Calculated properties

1. film of Ca₃SiO(110) on calcium fluoride (111), lattice match 3: r²SCAN+rVV10 with HSE06 band edges hole barrier from Ca₃SiO into CaF₂ 7.80 eV, electron barrier from CaF₂ into Ca₃SiO -1.14 eV
2. film of hexagonal copper aluminum oxide (101̄0) on scandium vanadate (101): r²SCAN+rVV10 with HSE06 band edges hole barrier from CuAlO₂ into ScVO₄ 2.46 eV, electron barrier from ScVO₄ into CuAlO₂ 1.83 eV
3. film of rubidium hydride (100) on zinc telluride (110), lattice match 2: r²SCAN+rVV10 with HSE06 band edges hole barrier from RbH into ZnTe 0.956 eV, electron barrier from ZnTe into RbH 2.82 eV
4. film of dicopper tin trisulfide (010) on rhombohedral lanthanum aluminate (101̄4): r²SCAN+rVV10 with HSE06 band edges hole barrier from Cu₂SnS₃ into LaAlO₃ 2.96 eV, electron barrier from LaAlO₃ into Cu₂SnS₃ -1.68 eV
5. film of gold(I) iodide (001) on barium triselenide (100): r²SCAN+rVV10 with HSE06 band edges hole barrier from AuI into BaSe₃ 0.464 eV, electron barrier from BaSe₃ into AuI 0.708 eV
6. film of Ca₄Bi₂O(001) on argon(100): r²SCAN+rVV10 with HSE06 band edges hole barrier from Ca₄Bi₂O into Ar 8.00 eV, electron barrier from Ar into Ca₄Bi₂O -1.49 eV
7. film of lithium zinc nitride (110) on barium stannate (110), lattice match 2: r²SCAN+rVV10 with HSE06 band edges hole barrier from LiZnN into BaSnO₃ 2.52 eV, electron barrier from BaSnO₃ into LiZnN 1.84 eV
8. film of InSiTe₃(0001) on barium orthotitanate (010): r²SCAN+rVV10 with HSE06 band edges hole barrier from InSiTe₃ into Ba₂TiO₄ 0.420 eV, electron barrier from Ba₂TiO₄ into InSiTe₃ -4.47 eV
9. P3121 GeO2(10-10) on Fdd2 PdF4(100): r²SCAN+rVV10 with HSE06 band edges hole barrier from GeO₂ into PdF₄ 0.140 eV, electron barrier from PdF₄ into GeO₂ 2.62 eV
10. P21/m TiS3(10-1) on P42/mnm ZnF2(110): r²SCAN+rVV10 with HSE06 band edges hole barrier from TiS₃ into ZnF₂ 4.84 eV, electron barrier from ZnF₂ into TiS₃ -0.223 eV
11. film of magnesium germanide (110) on copper gallium sulfide (110): r²SCAN+rVV10 with HSE06 band edges hole barrier from Mg₂Ge into CuGaS₂ 1.23 eV, electron barrier from CuGaS₂ into Mg₂Ge -0.533 eV
12. film of lithium sulfide (111) on barium telluride (100): r²SCAN+rVV10 with HSE06 band edges hole barrier from Li₂S into BaTe -1.00 eV, electron barrier from BaTe into Li₂S 1.28 eV
13. film of AlInAs₂(100) [zincblende (110)] on Ba₂ZnAs₂(110), lattice match 2: r²SCAN+rVV10 with HSE06 band edges hole barrier from AlInAs₂ into Ba₂ZnAs₂ -0.788 eV, electron barrier from Ba₂ZnAs₂ into AlInAs₂ -0.507 eV
14. Pnma SrZrO3(010) on Pbam PbZrO3(001): r²SCAN+rVV10 with HSE06 band edges hole barrier from SrZrO₃ into PbZrO₃ -0.917 eV, electron barrier from PbZrO₃ into SrZrO₃ 0.852 eV
15. Fd-3m Si(110) on Ia-3 Sc2O3(110): r²SCAN+rVV10 with HSE06 band edges hole barrier from Si into Sc₂O₃ 3.55 eV, electron barrier from Sc₂O₃ into Si -1.02 eV
16. film of BiGaO₃(001) on rhombohedral gallium oxide (011̄2): r²SCAN+rVV10 with HSE06 band edges hole barrier from BiGaO₃ into Ga₂O₃ 2.54 eV, electron barrier from Ga₂O₃ into BiGaO₃ 0.847 eV